Relaxed structures from a DFT study of Mn on Ti's site in TiO2 (I41/amd)

They can include metastable forms and reference structures, such as a clean host or a free molecule. Learned potentials proposed many of the starting structures, and made any amorphous part.

A periodic cell (MnO108Ti53, charge -1, net moment 4 μB), relaxed in HSE06:
162
Lattice="-3.7775 7.5551 9.5809 -7.5551 3.7775 -9.5809 -13.2214 -1.8888 4.7904" pbc="T T T"
O -7.556 2.834 -6.501
O -15.132 2.839 -6.398
O -11.371 2.836 -6.373
Ti -13.227 2.834 -5.98
Ti -9.449 2.835 -6.045
Ti -5.667 2.834 -6.045
O -13.241 4.728 -5.562
O -9.442 4.72 -5.581
O -16.968 2.845 -4.012
O -13.229 2.835 -4.001
O -9.429 2.835 -4.02
O -5.679 2.834 -4.018
O -9.451 6.607 -4.017
Ti -16.996 4.726 -3.593
Ti -13.219 4.72 -3.591
Ti -9.443 4.702 -3.606
O -15.108 4.739 -3.17
O -11.331 4.714 -3.182
O -7.554 4.726 -3.18
O -16.964 0.942 -1.579
O -13.198 0.935 -1.606
O -9.435 0.94 -1.622
O -5.667 0.949 -1.622
O -1.891 0.945 -1.608
O -20.778 4.725 -1.619
O -16.996 4.713 -1.614
O -13.218 4.711 -1.616
O -9.44 4.707 -1.625
O -5.667 4.719 -1.623
O -13.221 8.496 -1.608
O -9.446 8.495 -1.61
Ti -15.11 0.941 -1.189
Ti -11.33 0.94 -1.195
Ti -7.558 0.942 -1.202
Ti -3.783 0.947 -1.199
Ti -18.887 4.72 -1.202
Ti -15.108 4.721 -1.196
Ti -11.328 4.717 -1.2
Ti -7.557 4.722 -1.204
Ti -11.333 8.488 -1.161
O -18.889 2.83 -0.79
O -15.091 2.833 -0.774
O -11.321 2.822 -0.781
O -7.551 2.831 -0.78
O -3.773 2.84 -0.783
O -18.884 6.61 -0.781
O -15.104 6.607 -0.782
O -11.328 6.59 -0.8
O -7.56 6.604 -0.782
O -11.333 10.388 -0.734
O -15.1 0.944 0.793
O -11.338 0.94 0.782
O -7.563 0.944 0.778
O -3.814 0.957 0.772
O -18.892 4.718 0.771
O -15.124 4.722 0.779
O -11.331 4.709 0.767
O -7.552 4.719 0.774
O -11.333 8.439 0.768
O -15.147 8.491 0.773
Ti -18.888 2.815 1.185
Ti -15.107 2.832 1.197
Ti -11.332 2.837 1.194
Ti -7.556 2.83 1.195
Ti -3.781 2.833 1.196
Ti -22.675 6.602 1.202
Ti -18.895 6.602 1.195
Ti -15.117 6.61 1.197
Ti -11.333 6.62 1.199
Ti -7.549 6.607 1.197
Ti -15.12 10.39 1.197
Mn -11.334 10.389 1.153
O -17.002 2.828 1.611
O -13.222 2.842 1.612
O -9.444 2.833 1.616
O -5.672 2.842 1.621
O -20.781 6.604 1.618
O -17.008 6.604 1.619
O -13.232 6.599 1.614
O -9.434 6.598 1.617
O -13.333 10.39 1.628
O -11.341 -0.941 3.184
O -15.114 2.848 3.171
O -11.333 2.849 3.172
O -7.559 2.837 3.175
O -3.783 2.828 3.175
O -18.893 6.605 3.173
O -15.118 6.622 3.174
O -11.333 6.612 3.17
O -7.55 6.617 3.176
Ti -13.222 -0.929 3.629
Ti -9.447 -0.941 3.601
Ti -17.004 2.837 3.588
Ti -13.224 2.844 3.592
Ti -9.449 2.84 3.594
Ti -5.673 2.837 3.598
Ti -1.894 2.833 3.592
Ti -20.781 6.612 3.597
Ti -17.007 6.615 3.595
Ti -13.227 6.62 3.588
Ti -9.444 6.619 3.589
Ti -5.665 6.612 3.599
O -13.225 0.969 3.992
O -9.457 0.954 4.012
O -17.003 4.724 4.012
O -13.226 4.736 4.005
O -9.442 4.728 4.01
O -5.665 4.723 4.017
O -20.778 8.498 4.013
O -17.02 8.497 4.019
O -13.221 8.507 3.999
O -9.445 8.504 4.001
O -13.222 -0.881 5.561
O -17.005 2.836 5.565
O -9.44 2.843 5.568
O -5.661 2.837 5.575
O -13.22 2.854 5.559
O -20.745 6.598 5.564
O -16.993 6.608 5.572
O -13.222 6.62 5.561
O -9.439 6.617 5.564
O -5.67 6.609 5.576
Ti -13.223 0.937 5.989
Ti -16.994 4.721 5.99
Ti -13.218 4.725 5.982
Ti -9.439 4.731 5.987
Ti -5.655 4.722 5.999
Ti -20.769 8.498 5.99
Ti -16.996 8.498 5.998
Ti -13.218 8.512 5.978
Ti -9.44 8.516 5.98
O -15.121 0.962 6.407
O -11.326 0.964 6.408
O -18.883 4.714 6.413
O -15.109 4.725 6.408
O -11.332 4.735 6.405
O -7.555 4.727 6.41
O -3.778 4.729 6.411
O -22.557 8.499 6.421
O -18.859 8.496 6.429
O -15.101 8.506 6.405
O -11.329 8.499 6.402
O -7.554 8.507 6.406
O -16.995 4.718 7.967
O -13.219 4.718 7.963
O -9.446 4.717 7.963
Ti -15.107 4.722 8.389
Ti -11.335 4.724 8.384
Ti -7.558 4.724 8.386
O -15.111 2.832 8.804
O -18.868 6.605 8.813
O -15.1 6.604 8.807
O -11.328 6.609 8.803
O -7.564 6.612 8.798
O -15.112 4.717 10.363
O -11.346 4.719 10.359
Ti -18.874 6.61 10.79
Ti -15.117 6.608 10.788
Ti -11.339 6.608 10.786
O -17.001 6.6 11.203
O -13.233 6.609 11.203
O -9.478 6.609 11.215
